## diamond-cubic Ge [Fd3̄m], substitutional Ag (Ag_Ge), at the measured lattice, charge +1, atom: Ge with 4 Ge at 2.45 to 2.48 Å, 4.0 Å from the defect
HSE06 ΔSCF on r²SCAN geometries results
remark: such values missed their lab check; the ground state's spin is unsure; one k-point can split like atoms by about 0.3 eV; less sure, as charge may have moved towards the hole
Ge 2p XPS chemical shift relative to the defect-free host: 0.12 eV

## cubic Y₂O₃, Ge–Ge defect pair (Ge_Y–Ge_Y), charge -2, on the Y site with 6 O at 2.25 to 2.33 Å and the Y site with 6 O at 2.28 Å, atom: Ge with 3 O at 1.91 to 2.03 Å, part of the defect
PBEsol ΔSCF on r²SCAN geometries results
remark: such values missed their lab check
ΔEB(Ge 2p) relative to Ge_Y (q = +1): -2.01 eV

## zinc-blende Si₀.₅Ge₀.₅, P–Sb defect pair (P_Ge–Sb_Si), an ordered alloy, charge 0, atom: Ge with 3 Si at 2.37 to 2.39 Å and 1 Sb at 2.62 Å, 2.6 Å from the defect
r²SCAN ΔSCF results
remark: such values missed their lab check; one k-point can split like atoms by about 0.3 eV
Ge 2p XPS chemical shift relative to the defect-free host: -0.01 eV
initial-state term of ΔEB(Ge 2p) (defective minus perfect crystal): 0.05 eV
final-state contribution to the Ge 2p core-level shift relative to the perfect crystal: -0.06 eV

## alpha-Al₂O₃, Ga–Ge defect pair (Ga_Al–Ge_Al), charge +1, atom: Ge with 6 O at 1.86 to 1.95 Å, part of the defect
r²SCAN ΔSCF results
remark: such values missed their lab check
ΔEB(Ge 2p) relative to Ge_Al (q = +1): -0.05 eV
Ge 2p initial-state CLS vs. Ge_Al (q = +1): -0.04 eV
final-state contribution to the Ge 2p core-level shift relative to Ge on the Al site in charge state +1: -0.01 eV

## GeO₂ on (001) germanium, Ge atom (bonded to 1 H at 1.51 Å, 1 O at 1.78 Å and 2 Ge at 2.41 to 2.42 Å; bonded to the added H; 1.0 Å into the Ge from the interface) at interstitial H (charge -1; 0.1 Å into the amorphous GeO2 from the interface) in a stack
PBEsol ΔSCF on HSE06 geometries results
remark: atoms' shifts narrowly missed their lab check; one small model of the interface; includes a wider rearrangement of the stack; atoms move off their sites
defect-induced shift in the Ge 2p binding energy of the same atom: -0.71 eV
initial-state contribution to the Ge 2p core-level shift relative to the same atom without the defect: -0.58 eV
Ge 2p ΔBE, final-state part (with defect minus without, same atom): -0.13 eV